Calculated properties

an isolated pair of neutral C and I atoms, lowest electronic state found, classical scattering by the repulsive part of the potential, C striking I at rest, by laboratory energy by scalar-relativistic r2SCAN (remark: not checked against measurements) -> nuclear stopping cross-section S_n(E) at E = 109 eV 53.3 eV Å², nuclear stopping cross-section S_n(E) at E = 328 eV 89.1 eV Å², nuclear stopping cross-section S_n(E) at E = 1095 eV 139 eV Å², nuclear stopping cross-section S_n(E) at E = 3284 eV 179 eV Å²
isolated system of one neutral silicon atom and one neutral antimony atom, classical trajectories on the repulsive branch of the lowest potential curve found, Si impinging on stationary Sb, laboratory impact energy by scalar-relativistic r2SCAN (remark: not checked against measurements) -> nuclear stopping cross-section S_n(E) at E = 123 eV 150 eV Å², nuclear stopping cross-section S_n(E) at E = 369 eV 270 eV Å², nuclear stopping cross-section S_n(E) at E = 1231 eV 467 eV Å²
isolated system of one neutral magnesium atom and one neutral cesium atom, classical trajectories on the repulsive branch of the lowest potential curve found, Mg impinging on stationary Cs, laboratory impact energy by scalar-relativistic r2SCAN (remark: not checked against measurements) -> nuclear stopping cross-section S_n(E) at E = 118 eV 135 eV Å², nuclear stopping cross-section S_n(E) at E = 355 eV 222 eV Å², nuclear stopping cross-section S_n(E) at E = 1183 eV 369 eV Å², nuclear stopping cross-section S_n(E) at E = 3549 eV 516 eV Å²
isolated system of one neutral technetium atom and one neutral tantalum atom, classical trajectories on the repulsive branch of the lowest potential curve found, Tc impinging on stationary Ta, laboratory impact energy by scalar-relativistic r2SCAN (remark: not checked against measurements) -> nuclear stopping cross-section S_n(E) at E = 154 eV 321 eV Å², nuclear stopping cross-section S_n(E) at E = 462 eV 665 eV Å², nuclear stopping cross-section S_n(E) at E = 1541 eV 1330 eV Å², nuclear stopping cross-section S_n(E) at E = 4623 eV 2260 eV Å²
isolated system of one neutral hydrogen atom and one neutral iodine atom, classical trajectories on the repulsive branch of the lowest potential curve found, I impinging on stationary H, laboratory impact energy by scalar-relativistic r2SCAN (remark: not checked against measurements) -> nuclear stopping cross-section S_n(E) at E = 12690 eV 243 eV Å², nuclear stopping cross-section S_n(E) at E = 38069 eV 339 eV Å², nuclear stopping cross-section S_n(E) at E = 126897 eV 418 eV Å², nuclear stopping cross-section S_n(E) at E = 380692 eV 405 eV Å²
isolated system of one neutral calcium atom and one neutral gallium atom, classical trajectories on the repulsive branch of the lowest potential curve found, Ga impinging on stationary Ca, laboratory impact energy by scalar-relativistic r2SCAN (remark: not checked against measurements) -> nuclear stopping cross-section S_n(E) at E = 274 eV 467 eV Å², nuclear stopping cross-section S_n(E) at E = 822 eV 804 eV Å², nuclear stopping cross-section S_n(E) at E = 2740 eV 1350 eV Å², nuclear stopping cross-section S_n(E) at E = 8219 eV 2030 eV Å²
an isolated pair of neutral Cl and Ar atoms, lowest electronic state found, classical scattering by the repulsive part of the potential, Ar striking Cl at rest, by laboratory energy by scalar-relativistic r2SCAN (remark: not checked against measurements) -> nuclear stopping cross-section S_n(E) at E = 213 eV 364 eV Å², nuclear stopping cross-section S_n(E) at E = 638 eV 631 eV Å², nuclear stopping cross-section S_n(E) at E = 2127 eV 911 eV Å², nuclear stopping cross-section S_n(E) at E = 6381 eV 1180 eV Å²
isolated system of one neutral lithium atom and one neutral iridium atom, classical trajectories on the repulsive branch of the lowest potential curve found, Li impinging on stationary Ir, laboratory impact energy by scalar-relativistic r2SCAN (remark: not checked against measurements) -> nuclear stopping cross-section S_n(E) at E = 104 eV 14.3 eV Å², nuclear stopping cross-section S_n(E) at E = 311 eV 23.8 eV Å², nuclear stopping cross-section S_n(E) at E = 1036 eV 36.7 eV Å², nuclear stopping cross-section S_n(E) at E = 3108 eV 46.8 eV Å²
isolated system of one neutral aluminum atom and one neutral iodine atom, classical trajectories on the repulsive branch of the lowest potential curve found, I impinging on stationary Al, laboratory impact energy by scalar-relativistic r2SCAN (remark: not checked against measurements) -> nuclear stopping cross-section S_n(E) at E = 570 eV 693 eV Å², nuclear stopping cross-section S_n(E) at E = 1711 eV 1200 eV Å², nuclear stopping cross-section S_n(E) at E = 5703 eV 2030 eV Å², nuclear stopping cross-section S_n(E) at E = 17110 eV 2860 eV Å²
an isolated pair of neutral C and Ba atoms, lowest electronic state found, classical scattering by the repulsive part of the potential, Ba striking C at rest, by laboratory energy by scalar-relativistic r2SCAN (remark: not checked against measurements) -> nuclear stopping cross-section S_n(E) at E = 1243 eV 553 eV Å², nuclear stopping cross-section S_n(E) at E = 3730 eV 952 eV Å², nuclear stopping cross-section S_n(E) at E = 12433 eV 1480 eV Å², nuclear stopping cross-section S_n(E) at E = 37300 eV 1940 eV Å²
isolated system of one neutral iodine atom and one neutral cesium atom, classical trajectories on the repulsive branch of the lowest potential curve found, I impinging on stationary Cs, laboratory impact energy by scalar-relativistic r2SCAN (remark: not checked against measurements) -> nuclear stopping cross-section S_n(E) at E = 195 eV 664 eV Å², nuclear stopping cross-section S_n(E) at E = 586 eV 1200 eV Å², nuclear stopping cross-section S_n(E) at E = 1955 eV 2150 eV Å², nuclear stopping cross-section S_n(E) at E = 5865 eV 3380 eV Å²
isolated system of one neutral fluorine atom and one neutral lanthanum atom, classical trajectories on the repulsive branch of the lowest potential curve found, La impinging on stationary F, laboratory impact energy by scalar-relativistic r2SCAN (remark: not checked against measurements) -> nuclear stopping cross-section S_n(E) at E = 831 eV 547 eV Å², nuclear stopping cross-section S_n(E) at E = 2493 eV 1040 eV Å², nuclear stopping cross-section S_n(E) at E = 8311 eV 1750 eV Å²
isolated system of one neutral nitrogen atom and one neutral krypton atom, classical trajectories on the repulsive branch of the lowest potential curve found, Kr impinging on stationary N, laboratory impact energy by scalar-relativistic r2SCAN (remark: not checked against measurements) -> nuclear stopping cross-section S_n(E) at E = 698 eV 445 eV Å², nuclear stopping cross-section S_n(E) at E = 2095 eV 776 eV Å², nuclear stopping cross-section S_n(E) at E = 6983 eV 1180 eV Å², nuclear stopping cross-section S_n(E) at E = 20948 eV 1540 eV Å²
isolated system of one neutral neon atom and one neutral chromium atom, classical trajectories on the repulsive branch of the lowest potential curve found, Cr impinging on stationary Ne, laboratory impact energy by scalar-relativistic r2SCAN (remark: not checked against measurements) -> nuclear stopping cross-section S_n(E) at E = 358 eV 373 eV Å², nuclear stopping cross-section S_n(E) at E = 1073 eV 592 eV Å², nuclear stopping cross-section S_n(E) at E = 3577 eV 944 eV Å², nuclear stopping cross-section S_n(E) at E = 10730 eV 1250 eV Å²
isolated system of one neutral krypton atom and one neutral antimony atom, classical trajectories on the repulsive branch of the lowest potential curve found, Sb impinging on stationary Kr, laboratory impact energy by scalar-relativistic r2SCAN (remark: not checked against measurements) -> nuclear stopping cross-section S_n(E) at E = 245 eV 636 eV Å², nuclear stopping cross-section S_n(E) at E = 736 eV 1170 eV Å², nuclear stopping cross-section S_n(E) at E = 2453 eV 2140 eV Å², nuclear stopping cross-section S_n(E) at E = 7359 eV 3350 eV Å²
an isolated pair of neutral Sc and Tl atoms, lowest electronic state found, classical scattering by the repulsive part of the potential, Tl striking Sc at rest, by laboratory energy by scalar-relativistic r2SCAN (remark: not checked against measurements) -> nuclear stopping cross-section S_n(E) at E = 555 eV 793 eV Å², nuclear stopping cross-section S_n(E) at E = 1664 eV 1450 eV Å², nuclear stopping cross-section S_n(E) at E = 5546 eV 2630 eV Å², nuclear stopping cross-section S_n(E) at E = 16639 eV 4170 eV Å²
isolated system of one neutral barium atom and one neutral hafnium atom, classical trajectories on the repulsive branch of the lowest potential curve found, Hf impinging on stationary Ba, laboratory impact energy by scalar-relativistic r2SCAN (remark: not checked against measurements) -> nuclear stopping cross-section S_n(E) at E = 230 eV 658 eV Å², nuclear stopping cross-section S_n(E) at E = 690 eV 1270 eV Å², nuclear stopping cross-section S_n(E) at E = 2300 eV 2400 eV Å², nuclear stopping cross-section S_n(E) at E = 6899 eV 4060 eV Å²
isolated system of one neutral sulfur atom and one neutral chromium atom, classical trajectories on the repulsive branch of the lowest potential curve found, Cr impinging on stationary S, laboratory impact energy by scalar-relativistic r2SCAN (remark: not checked against measurements) -> nuclear stopping cross-section S_n(E) at E = 262 eV 379 eV Å², nuclear stopping cross-section S_n(E) at E = 787 eV 684 eV Å², nuclear stopping cross-section S_n(E) at E = 2622 eV 1110 eV Å², nuclear stopping cross-section S_n(E) at E = 7866 eV 1500 eV Å²
isolated system of one neutral iron atom and one neutral rhodium atom, classical trajectories on the repulsive branch of the lowest potential curve found, Fe impinging on stationary Rh, laboratory impact energy by scalar-relativistic r2SCAN (remark: not checked against measurements) -> nuclear stopping cross-section S_n(E) at E = 154 eV 259 eV Å², nuclear stopping cross-section S_n(E) at E = 463 eV 504 eV Å², nuclear stopping cross-section S_n(E) at E = 1543 eV 962 eV Å², nuclear stopping cross-section S_n(E) at E = 4628 eV 1560 eV Å²
isolated system of one neutral zinc atom and one neutral krypton atom, classical trajectories on the repulsive branch of the lowest potential curve found, Zn impinging on stationary Kr, laboratory impact energy by scalar-relativistic r2SCAN (remark: not checked against measurements) -> nuclear stopping cross-section S_n(E) at E = 178 eV 348 eV Å², nuclear stopping cross-section S_n(E) at E = 534 eV 640 eV Å², nuclear stopping cross-section S_n(E) at E = 1780 eV 1200 eV Å², nuclear stopping cross-section S_n(E) at E = 5341 eV 1860 eV Å²
isolated system of one neutral boron atom and one neutral indium atom, classical trajectories on the repulsive branch of the lowest potential curve found, B impinging on stationary In, laboratory impact energy by scalar-relativistic r2SCAN (remark: not checked against measurements) -> nuclear stopping cross-section S_n(E) at E = 109 eV 44.1 eV Å², nuclear stopping cross-section S_n(E) at E = 328 eV 74.5 eV Å², nuclear stopping cross-section S_n(E) at E = 1094 eV 116 eV Å², nuclear stopping cross-section S_n(E) at E = 3282 eV 147 eV Å²
isolated system of one neutral palladium atom and one neutral tungsten atom, classical trajectories on the repulsive branch of the lowest potential curve found, W impinging on stationary Pd, laboratory impact energy by scalar-relativistic r2SCAN (remark: not checked against measurements) -> nuclear stopping cross-section S_n(E) at E = 273 eV 620 eV Å², nuclear stopping cross-section S_n(E) at E = 818 eV 1250 eV Å², nuclear stopping cross-section S_n(E) at E = 2727 eV 2500 eV Å², nuclear stopping cross-section S_n(E) at E = 8182 eV 4250 eV Å²
isolated system of one neutral carbon atom and one neutral aluminum atom, classical trajectories on the repulsive branch of the lowest potential curve found, Al impinging on stationary C, laboratory impact energy by scalar-relativistic r2SCAN (remark: not checked against measurements) -> nuclear stopping cross-section S_n(E) at E = 325 eV 243 eV Å², nuclear stopping cross-section S_n(E) at E = 974 eV 359 eV Å², nuclear stopping cross-section S_n(E) at E = 3246 eV 495 eV Å², nuclear stopping cross-section S_n(E) at E = 9739 eV 523 eV Å²
isolated system of one neutral carbon atom and one neutral lead atom, classical trajectories on the repulsive branch of the lowest potential curve found, Pb impinging on stationary C, laboratory impact energy by scalar-relativistic r2SCAN (remark: not checked against measurements) -> nuclear stopping cross-section S_n(E) at E = 1825 eV 564 eV Å², nuclear stopping cross-section S_n(E) at E = 5475 eV 1000 eV Å², nuclear stopping cross-section S_n(E) at E = 18251 eV 1670 eV Å², nuclear stopping cross-section S_n(E) at E = 54753 eV 2320 eV Å²